Within HSE06+SOC, positive charge carriers (holes) in Ga2TeS2 (I4_1md, tetragonal) is found to have a thermopower at 300 K for a doping level of 1e+18 cm⁻³ of 521 μV/K, a thermopower at 300 K for a doping level of 1e+19 cm⁻³ of 334 μV/K, a thermopower at 300 K for a doping level of 1e+20 cm⁻³ of 204 μV/K and a thermopower at 300 K for a doping level of 1e+21 cm⁻³ of 121 μV/K.
N-type carriers in Nd4Cu2O7 (C2/m, monoclinic) was studied in r2SCAN+SOC, where its thermopower at 300 K for a doping level of 1e+18 cm⁻³ equals -402 μV/K, its thermopower at 300 K for a doping level of 1e+19 cm⁻³ equals -212 μV/K, its thermopower at 300 K for a doping level of 1e+20 cm⁻³ equals -68 μV/K and its thermopower at 300 K for a doping level of 1e+21 cm⁻³ equals -40 μV/K.